DFT-r2SCAN predicts that BaAu$_{5}$ (P6/mmm) (DFT-r2SCAN optimised crystal structure) has a v$_{F}$ (Fermi-surface average) of 8.53 ×10⁵ m/s.
DFT-HSE06 gives LiIrAl2 (Fm-3m) (r2SCAN structure) a v$_{F}$ (Fermi-surface average) of 10.3 ×10⁵ m/s.
LAK gives TaNiAs (Pnma) (r2SCAN cell and atomic positions, with c > a > b) a v$_{F}$ (Fermi-surface average) of 5.21 ×10⁵ m/s.
DFT-PBEsol gives YNi$_{12}$B$_{6}$ (R-3m) (DFT-r2SCAN optimised crystal structure) a v$_{F}$ (Fermi-surface average) of 3.02 ×10⁵ m/s.
DFT-HSE06 predicts that Y$_{3}$Ni$_{6}$Al$_{2}$ (Im-3m) (DFT-r2SCAN optimised crystal structure) has a v$_{F}$ (Fermi-surface average) of 3.37 ×10⁵ m/s.
DFT-r2SCAN gives β-LiAl (Fd-3m) (r2SCAN structure) a v$_{F}$ (Fermi-surface average) of 5.67 ×10⁵ m/s.
r²SCAN + spin-orbit coupling gives LaNiIn4 (Cmcm) (r2SCAN structure, axes a < c < b) a v$_{F}$ (Fermi-surface average) of 6.65 ×10⁵ m/s.
r²SCAN + spin-orbit coupling gives La$_{3}$Pt$_{3}$Bi$_{4}$ (I-43d) (DFT-r2SCAN optimised crystal structure) (remark: without dispersion, so weakly bound layers or chains may lie too far apart) a v$_{F}$ (Fermi-surface average) of 1.37 ×10⁵ m/s.
DFT-r2SCAN gives Zr$_{6}$CoAs$_{2}$ (P-62m) (DFT-r2SCAN optimised crystal structure) a v$_{F}$ (Fermi-surface average) of 3.33 ×10⁵ m/s.
DFT-r2SCAN gives Ti5CuSb3 (P63/mcm) (r2SCAN structure) a v$_{F}$ (Fermi-surface average) of 3.08 ×10⁵ m/s.
LAK gives Ca$_{7}$Tl$_{3}$N$_{2}$ (Cmmm) (geometry optimized at the r²SCAN level, axis convention c < a < b) a v$_{F}$ (Fermi-surface average) of 5.42 ×10⁵ m/s.
DFT-HSE06 predicts that LuRuB4 (Pbam) (r2SCAN structure, axes c < a < b) has a v$_{F}$ (Fermi-surface average) of 5.75 ×10⁵ m/s.